barium niobium oxide (Ba3Nb2O7) (Cmmm, No. 65) by r²SCAN+rVV10 → CIELAB lightness L* 34, a* 43, colour coordinate b* 6, metric chroma C*ab 43
intermetallic Sc4Zn3Ga (R-3m, No. 166) by DFT (r2SCAN) → CIELAB lightness L* 77, a* 1, colour coordinate b* 3, metric chroma C*ab 3